We ran PBE0-D3(BJ)//ωB97X-D3(BJ) on the gas-phase dissociation WO(NMe2)2 → W(NMe2)2 + O (remark: not checked against measurements; a ground state's spin is unsure) and found that its bond dissociation energy at 0 K is 7.83 eV.

When the removal of one oxygen atom from an isolated GeOI2 molecule to leave GeI2 is calculated with B2GP-PLYP-D3(BJ)//ωB97X-D3(BJ) (remark: not checked against measurements), the bond dissociation energy at 0 K is 3.60 eV.

When the gas-phase dissociation BMe2(StBu) → BMe2 + StBu is calculated with ωB97M-V//ωB97X-D3(BJ) (remark: not checked against measurements), the bond dissociation energy at 0 K is 4.55 eV.

When the reaction CoF(CO)(g) → CoF(g) + CO(g) is calculated with r2SCAN-D4//ωB97X-D3(BJ) (remark: not checked against measurements; a ground state's spin is unsure), the bond dissociation energy at 0 K is 2.48 eV.

When the removal of one bromine atom from an isolated SbOBr molecule to leave SbO is calculated with B2GP-PLYP-D3(BJ)//ωB97X-D3(BJ) (remark: not checked against measurements), the bond dissociation energy at 0 K is 2.83 eV.

We ran B2GP-PLYP-D3(BJ)//ωB97X-D3(BJ) on the gas-phase dissociation 1,3-C4F6 → CF2CFCFCF + F (parent molecule: hexafluoro-1,3-butadiene) (remark: not checked against measurements) and found that its bond dissociation energy at 0 K is 5.43 eV.

When the gas-phase dissociation AlH2(OMe) → AlH2 + OCH3 is calculated with PBE0-D3(BJ)//ωB97X-D3(BJ) (remark: not checked against measurements), the bond dissociation energy at 0 K is 4.64 eV.

We ran B2GP-PLYP-D3(BJ)//ωB97X-D3(BJ) on the removal of one hydrogen atom from an isolated InH3(PH3) molecule to leave InH2(PH3) (remark: not checked against measurements) and found that its bond dissociation energy at 0 K is 3.02 eV.

We ran ωB97M-V//ωB97X-D3(BJ) on the removal of one hydrogen atom from an isolated ZrHCl3 molecule to leave ZrCl3 (remark: not checked against measurements) and found that its bond dissociation energy at 0 K is 2.91 eV.

When the gas-phase dissociation MeOCH2CH2OMe → CH3OCH2CH2OCH2 + H (parent molecule: 1,2-dimethoxyethane) is calculated with r2SCAN-D4//ωB97X-D3(BJ) (remark: not checked against measurements), the bond dissociation energy at 0 K is 3.87 eV.

When the gas-phase dissociation CuCp(NMe3) → CuCp + NMe3 is calculated with PBE0-D3(BJ)//ωB97X-D3(BJ) (remark: not checked against measurements), the bond dissociation energy at 0 K is 1.54 eV.

We ran ωB97M-V//ωB97X-D3(BJ) on the gas-phase dissociation SiH2(SMe2) → SiH2 + Me2S (remark: not checked against measurements) and found that its bond dissociation energy at 0 K is 1.09 eV.

We ran PBE0-D3(BJ)//ωB97X-D3(BJ) on the reaction B(NH2)2(g) → B(NH2)(g) + NH2(g) (remark: not checked against measurements) and found that its bond dissociation energy at 0 K is 4.16 eV.

When the gas-phase dissociation CH3CCl3 → CH3CCl2 + Cl (parent molecule: 1,1,1-trichloroethane) is calculated with r2SCAN-D4//ωB97X-D3(BJ) (remark: not checked against measurements), the bond dissociation energy at 0 K is 2.93 eV.

We ran CCSD(T)//ωB97X-D3(BJ) on the gas-phase dissociation BH2Me → BH2 + CH3 (remark: not checked against measurements) and found that its bond dissociation energy at 0 K is 4.46 eV.

When the gas-phase dissociation isoprene → CH2CHCCH2 + CH3 (parent molecule: 2-methyl-1,3-butadiene) is calculated with CCSD(T)//ωB97X-D3(BJ) (remark: not checked against measurements), the bond dissociation energy at 0 K is 3.91 eV.

When the gas-phase dissociation RhF(CO)2 → RhF(CO) + CO is calculated with r2SCAN-D4//ωB97X-D3(BJ) (remark: not checked against measurements; a ground state's spin is unsure), the bond dissociation energy at 0 K is 2.19 eV.

When the removal of one hydrogen atom from an isolated HSO2 molecule to leave SO2 is calculated with PBE0-D3(BJ)//ωB97X-D3(BJ) (remark: not checked against measurements), the bond dissociation energy at 0 K is 0.94 eV.

We ran r2SCAN-D4//ωB97X-D3(BJ) on the gas-phase dissociation GaBr3(OMe2) → GaBr2(OMe2) + Br (remark: not checked against measurements) and found that its bond dissociation energy at 0 K is 3.72 eV.

We ran B2GP-PLYP-D3(BJ)//ωB97X-D3(BJ) on the dissociation of gaseous N2F2 into two NF fragments (parent molecule: difluorodiazene) (remark: not checked against measurements) and found that its bond dissociation energy at 0 K is 3.73 eV.

When the removal of one hydrogen atom from an isolated AsH2(OH) molecule to leave AsH(OH) is calculated with CCSD(T)//ωB97X-D3(BJ) (remark: not checked against measurements), the bond dissociation energy at 0 K is 2.93 eV.

We ran PBE0-D3(BJ)//ωB97X-D3(BJ) on the gas-phase dissociation HfCl4(PMe3) → HfCl3(PMe3) + Cl (remark: not checked against measurements) and found that its bond dissociation energy at 0 K is 5.02 eV.

We ran B2GP-PLYP-D3(BJ)//ωB97X-D3(BJ) on the gas-phase dissociation MoCl5(NMe3) → MoCl4(NMe3) + Cl (remark: not checked against measurements) and found that its bond dissociation energy at 0 K is 1.75 eV.

When the reaction Co(SiCl3)(CO)2(g) → Co(SiCl3)(CO)(g) + CO(g) is calculated with r2SCAN-D4//ωB97X-D3(BJ) (remark: not checked against measurements; a ground state's spin is unsure), the bond dissociation energy at 0 K is 1.37 eV.